Computed values

LAK on r²SCAN geometries run on amorphous InGaZnO4, O atom (bonded to 1 In and 2 Ga at 1.85 to 2.10 Å) (the lower in coupling of 2 such), defect-free, quenched sample 2 (remark: such values missed their lab check; a learned potential made the glass) finished: quadrupole coupling C_Q of ¹⁷O = 4.77 MHz